Computed values

Calculations on Ag₃O₄ [No. 65] with r²SCAN yield a magnetic moment of 0.00 μB per atom.
With r²SCAN, we obtain for BeAs₂O₆ [No. 162] a magnetic moment of 0.00 μB per atom.
Calculations on K₆CdO₄ [No. 186] with r²SCAN yield a magnetic moment of 0.00 μB per atom.
With GGA-PBEsol, we obtain for NaAlS₂ [No. 140] a magnetic moment of 0.00 μB per atom.
Calculations on Ca₂(HF)₂(AsF₆)(HF₂)₂F [No. 95] with r²SCAN yield a magnetic moment of 0.00 μB per atom.
With r2SCAN+rVV10, we obtain for YGa₃ [No. 221] a magnetic moment of 0.00 μB per atom.
Calculations on natrite (Na₂CO₃) with HSE yield a magnetic moment of 0.00 μB per atom.
With r²SCAN, we obtain for BeB₂N₂ [No. 166] a magnetic moment of 0.00 μB per atom.
With r2SCAN+rVV10, we obtain for CrSeS [No. 12] a magnetic moment of 0.00 μB per atom.
Calculations on Sr₇W₄O₁₉ [No. 15] with r²SCAN yield a magnetic moment of 0.00 μB per atom.
With r²SCAN, we obtain for Li₂RuIn [No. 216] a magnetic moment of 0.00 μB per atom.
Calculations on Cs₂NaSbSe₄ [No. 121] with r2SCAN+rVV10 yield a magnetic moment of 0.00 μB per atom.
Calculations on AgSbI₄ [No. 15] with r2SCAN+rVV10 yield a magnetic moment of 0.00 μB per atom.
With r2SCAN+rVV10, we obtain for Heusler Cu₂TiIn a magnetic moment of 0.00 μB per atom.
Calculations on TlBF₄ [No. 141] with r²SCAN yield a magnetic moment of 0.00 μB per atom.
With r²SCAN, we obtain for LaAlSi [No. 194] a magnetic moment of 0.00 μB per atom.
With GGA-PBEsol, we obtain for La₆LuGa [No. 225] a magnetic moment of 0.00 μB per atom.
Calculations on RbSnF₃ [No. 161] with r²SCAN yield a magnetic moment of 0.00 μB per atom.
With r²SCAN, we obtain for YThP₂ [No. 166] a magnetic moment of 0.00 μB per atom.
Calculations on Pb2SbCl [P63/mmc] with r2SCAN+rVV10 yield a magnetic moment of 0.00 μB per atom.
With r2SCAN+rVV10, we obtain for Mg₂In₃Te₅ [No. 71] a magnetic moment of 0.00 μB per atom.
Calculations on Ba₂PbHfO₆ [No. 225] with r²SCAN yield a magnetic moment of 0.00 μB per atom.
With r²SCAN, we obtain for ScZr₂Sn [No. 123] (remark: the magnetic order is undecided) a magnetic moment of 0.00 μB per atom.
With r²SCAN, we obtain for LiSi₂As₃ [No. 9] a magnetic moment of 0.00 μB per atom.
With r²SCAN, we obtain for Sr₂N [No. 166] a magnetic moment of 0.00 μB per atom.
With r2SCAN+rVV10, we obtain for HfTaTl5Te [P4/nmm] a magnetic moment of 0.00 μB per atom.
With r2SCAN+rVV10, we obtain for Na₂SnO₂ [No. 60] a magnetic moment of 0.00 μB per atom.
With r²SCAN, we obtain for GaPO₄ [No. 20] a magnetic moment of 0.00 μB per atom.
With GGA-PBE, we obtain for Nb2GeH2 [I4/mmm] a magnetic moment of 0.00 μB per atom.
With r²SCAN, we obtain for MgZn₅O₆ [No. 8] a magnetic moment of 0.00 μB per atom.
Calculations on Cd8Si25C25 [P3m1] with GGA-PBEsol yield a magnetic moment of 0.00 μB per atom.
With r2SCAN+rVV10, we obtain for Na2LiGa3I12 [I-4] a magnetic moment of 0.00 μB per atom.